Calculated properties

formula & space group & case & theory & remark & result \\
\hline
W & Im-3m & in tension along [100], other stresses relaxed & RPBE & - & true tensile stress σ at ε = 1% 3.95 GPa; true tensile stress σ at ε = 2.5% 9.30 GPa; true tensile stress σ at ε = 5% 16.7 GPa; true tensile stress σ at ε = 7.5% 22.4 GPa; true tensile stress σ at ε = 10% 25.9 GPa; true tensile stress σ at ε = 12.5% 27.0 GPa \\
cuprite Cu2O & - & ruthenium dopant on a copper site, in the growth that favours it most, with chemical potentials relative to the elements of -0.45 eV for Ru and 0 eV for Cu & r2SCAN with HSE06 band edges & the defect may not keep this charge in a larger cell; not checked against measurements & formation energy at the VBM for charge state +2 1.89 eV \\
clean TiN (100) facet & - & bis(ethylbenzene)molybdenum adsorbed on a full inhibitor layer of 3-hexyne (bound by hexyne → C6H9* + ½ H2; 2.8 per nm²), less one molecule per cell,, 1.78 nm² cell & rev-vdW-DF2//r2SCAN+rVV10 & not checked against measurements; a structure isn't fully relaxed & adsorption energy of the intact molecule, negative when bound -0.85 eV \\
the gas-phase dissociative electron attachment e⁻ + Al(C5Me5) → Al + C5Me5⁻ & - & - & B2GP-PLYP-D3(BJ)//ωB97X-D3(BJ) & not checked against measurements & thermochemical onset at 0 K 2.53 eV \\
the gas-phase dissociation Sn(NMe2)2 → Sn(NMe2) + NMe2 & - & - & PBE0-D3(BJ)//ωB97X-D3(BJ) & not checked against measurements & bond dissociation energy (BDE) at 0 K 2.41 eV \\
amorphous In-Ga mixed oxide with a molar In-to-Ga ratio of 1:1 & - & In atom (bonded to 7 O; 3.96 Å from the defect) at an O vacancy (charge 0; the missing O was bonded to 1 In and 2 Ga; nearest metals Ga at 1.4 Å, Ga at 1.6 Å, In at 2.6 Å, In at 3.8 Å and In at 3.9 Å) & HSE06 on r2SCAN geometries & such values missed their lab check, which had only other elements; a learned potential made the glass & ¹¹⁵In nuclear quadrupole coupling constant (C_Q) 252 MHz \\
(0001) slab in vacuum with 2 cation layers cleaved from bulk wurtzite GaN (space group P6_3mc) & - & 2×2 cell, with 3 × (F⁻ added on the positive face and H⁺ added on the negative face) per 35 Å² cell & one-shot HSE06 on r2SCAN+rVV10 orbitals and geometries & not checked against measurements & specific surface energy (mean of both faces, relative to the crystal and free HF at 0 K) 0.15 J m⁻²; ΔE vs. bulk WZ (P63mc) + free HF at 0 K 82.0 meV per cation \\
aqueous conversion of [Ni(OH)3(H2O)3]⁻ (distorted octahedral, triplet) to [Ni(OH)3(H2O)]⁻ (tetrahedral, triplet) & - & balanced by liquid water & r2SCAN-D4/SMD//B3LYP-D4 with no outer waters & not checked against measurements & standard-state Gibbs free energy change (25 °C) 0.9 kJ mol⁻¹ \\
TiSi2 & Fddd & V_Si–P complex, P next to 5 Ti and 9 Si & r2SCAN meta-GGA & rough, from a coarse k-mesh & Ω_rel -1.7 Å^3 \\
aqueous [Ce(C5H7O2)(OH)(H2O)5]⁺ & - & dodecahedral, doublet, ligand bound by 2 carbonyl O; ligand, in any protonation state: acetylacetonate & ωB97M-V/SMD//B3LYP-D4 with no outer waters & - & lowest Wiberg bond order from Ce to the ligand's carbonyl O 0.35; highest Wiberg bond order from Ce to the ligand's carbonyl O 0.39; WBI(Ce–OH) 0.85; min. Ce–O(aqua) Wiberg bond order (WBO) 0.25; highest WBI among the Ce–H2O bonds 0.27 \\
O-vacancy defect in an a-In-Ga-O film composition of In:Ga = 3:1 (atomic) & - & 180-atom sample no. 1, Fermi level at the conduction band minimum, against ½O2 & HSE06 hybrid DFT & a learned potential made the glass; not checked against measurements & minimum formation energy among the sites for charge +2 1.46 eV \\
(2×1)-reconstructed Si(100) surface with one H per dimer atom, to which 3.4 HCl per nm² are then added & - & recoil ejection of SiCl3 from the surface, kick along the outward normal to the group SiCl3 as a whole, which has 1 Si-Si bond to the surface and whose Si lies 1.19 Å below the highest atom, 1.18 nm² cell at 0 K, one trajectory after a recoil of 4.373 eV & r2SCAN molecular dynamics & - & E_kin,⊥(SiCl3) at t = 20.59 fs 3.73 eV; E_kin,⊥(SiCl3) at t = 44.79 fs 2.66 eV; E_kin,⊥(SiCl3) at t = 73.39 fs 1.61 eV; E_kin,⊥(SiCl3) at t = 112.99 fs 0.64 eV; E_kin,⊥(SiCl3) at t = 189.99 fs 0.17 eV \\
beta-Si3N4 (0001) with 6.0 OH and 6.0 NH groups per nm² & - & reaction OH* + aniline → NHPh* + H2O, 1.50 nm² cell & HSE06-D3(BJ)//r2SCAN+rVV10 & r2SCAN+rVV10 missed its lab check on barriers; the slab has a lower form & surface reaction barrier starting from the adsorbed state 2.64 eV; transition-state energy referenced to the reactants at infinite separation 1.81 eV \\
In-Ga-Zn oxide (amorphous, 2:2:1 metal atomic ratio) & - & 14 Zn atoms, defect-free, quenched sample 7 & r2SCAN with semicore states & such values missed their lab check; a learned potential made the glass & mean absolute ⁶⁷Zn quadrupolar coupling constant C_Q over all sites 21.2 MHz; mean absolute ⁶⁷Zn quadrupolar coupling constant C_Q over the 11 sites coordinated by 4 O atoms 19.0 MHz \\
NH2/OH/NH-terminated amorphous Si2N2O (1.7, 3.4 and 3.4 groups/nm², respectively) & - & reaction O-H* + Hf(NMe2)4 → O-Hf(NMe2)3* + HNMe2 (with further changes of bonds; Hf(NMe2)4 = tetrakis(dimethylamido)hafnium), 1.18 nm² cell, gas at 10 Pa & transition-state theory on rev-vdW-DF2//r2SCAN+rVV10 & this method missed its lab check on sticking probabilities; its edge-sharing tetrahedra may be unusually reactive; one patch of a glass that a learned potential made; other bonds change too; the slab has a lower form; with estimated vibrations & log10 of the back-reaction rate constant in s⁻¹ at 250 °C 5.4 \\
Ir(111), with a quarter layer of O in fcc hollows (2×2) & - & etch step HF(g) → F (on 1 Ir) + H (on 1 O) (HF splitting its H-F bond, starting over Ir and O), 1.02 nm² cell & r2SCAN+rVV10 & - & Bader charge on the reacting Ir atom in the transition state 0.14 e; Bader charge on the reacting O atom in the transition state -0.93 e; Bader charge on the reacting F atom in the transition state -0.69 e; Bader charge on the reacting H atom in the transition state 0.70 e \\
zinc blende CdS & F-43m & sodium dopant on a cadmium site, with the pure elements as reservoirs & r2SCAN with HSE06 band edges & not checked against measurements & defect formation energy with EF halfway between the VBM and CBM 0.33 eV; ground-state defect charge for EF − EV = Eg/2 -1 e \\
trisilylamine adsorbed on Si0.5Ge0.5(100)-(2×1), with one Cl on each dimer atom & - & coverage 0.82 per nm², intact & ωB97M-V//r2SCAN+rVV10 & not checked against measurements; one random arrangement of the alloy; at best metastable, as a reacted form is lower in r2SCAN+rVV10 & binding energy to the surface (negative if bound) -0.45 eV \\
tetragonal (P4mm) BaTiO3(001) sandwiched between short-circuited Rh(001) electrodes & - & 17 cation planes thick, ending in TiO2, fcc Rh strained to fit the film, abrupt single-domain model, at the interface that the polarization points toward & r2SCAN+rVV10 & not checked against measurements & distance between the film's outermost cation plane and the first electrode plane 1.94 Å; first-layer buckling of the electrode 0.00 Å; areal Bader charge density of the nearer half of the electrode 0.36 e/nm²; average net Bader charge of the outermost O in the film -1.17 e; greatest out-of-plane protrusion of the film's O atoms past its interfacial cation layer -0.10 Å \\
solid Os(C6H8)(C6H6) (C6H8 has SMILES C1=CCCC=C1) & - & molecular crystal, space group P212121, 4 formula units per primitive cell, hypothetical packing copied from the Ru analogue & PBE0-D4//rev-vdW-DF2 & the same calculation in rev-vdW-DF2 missed its lab check on differences between like compounds & magnitude of the static lattice energy (vibrations neglected) 92.9 kJ mol⁻¹; approximate solid-to-gas enthalpy change at 298 K (static energy change − 2RT) 88.0 kJ mol⁻¹; ΔE_disp (D4 part of the static sublimation energy) 102.6 kJ mol⁻¹ \\
single Cu atom on freestanding pristine hexagonal bilayer SiO2 & - & where it lands, in a periodic sheet of 84 atoms & HSE06+rVV10 on r2SCAN+rVV10 geometries & - & E_HOMO − E_vac (atom side) -4.72 eV; E_LUMO − E_vac (atom side) -3.00 eV \\
O vacancy decorated with 2 H atoms near the (001) interface of monoclinic HfO2 on amorphous SiO2 & - & 0.5 Å into the monoclinic HfO2 from interface 2 & HSE06 hybrid DFT & one site in one model; includes a wider rearrangement of the stack; not checked against measurements & total detachment energy of 2 H to free atoms at unchanged charge state +1 4.88 eV; total detachment energy of 2 H to free atoms at unchanged charge state 0 6.50 eV; binding energy (positive if bound) relative to 2 free H atoms (Fermi level at the CBM of monoclinic HfO2) 6.01 eV \\
MoP & P-6m2 & free-standing 1.43 nm thick (0001) film, 9 atomic layers, both faces Mo-terminated & PBEsol on rescaled r2SCAN geometries & - & electronic density of states at the Fermi energy, N(EF) 0.633 states/(eV atom) \\
free pair of neutral carbon and argon atoms & - & lowest electronic state found, classical scattering by the repulsive part of the potential, by centre-of-mass energy & scalar-relativistic MP2 & not checked against measurements & momentum-transfer cross section at 100 eV 2.07 Å²; momentum-transfer cross section at 300 eV 1.11 Å²; momentum-transfer cross section at 1000 eV 0.440 Å²; momentum-transfer cross section at 3000 eV 0.168 Å² \\